With PBEsol, we obtain for a neutral missing O atom (next to 1 Cd and 3 Zn) in ordered Cd₀.₅Zn₀.₅O (space group P3m1) (relative to the pure elements, supercell of 32 atoms) a formation energy of 3.31 eV.
Calculations on a Ti substitutional on Sn in vacancy-ordered double perovskite cesium hexaiodostannate (1 in every 4 substituted) with PBE yield a lattice parameter a of 11.99 angstrom, an average of the 6 shortest interatomic distances from the doping site of 2.779 angstrom and a relative change in volume per atom of -1.364 %.
With PBEsol, we obtain for C₃Si₃N₈ (space group Pm) a calculated largest spacing between adjacent energy levels near the Fermi level of 2.213 eV and a calculated energy of the lowest unoccupied state relative to the highest occupied state of 2.213 eV.
Experiment gives bulk Sb2S3 (Pnma) a band gap of 1.62 eV. Calculations on a two-dimensional crystal of Sb₂S₃ (antimony sulfide) (space group R3̄m) (1L) with r2SCAN+D3(BJ) yield a calculated electronic band gap of 0.96 eV.